DFT results

compound  symmetry  method  remark  magnetic moment per atom [μB/atom]
BiInNbTe5  P1, #1  r2SCAN+rVV10  the magnetic order is undecided  0.0
Nb3SbS6  P-62m, #189  r2SCAN+rVV10  -  0.0
Na2SnIrO6  P21/c, #14  DFT (r2SCAN)  -  0.0
CrMn3Al2B4  Pmm2  DFT (r2SCAN)  -  0.0